DFT (LDA) run on ruthenium at the Σ17 (410)[001] symmetric tilt grain boundary in fcc copper, sitting substitutionally on Cu positions, solute excess counted as 1.26 solute atoms per nm² (remark: the functionals differ on the solute's moment) finished: magnetic moment of the Ru solute = 0.00 μB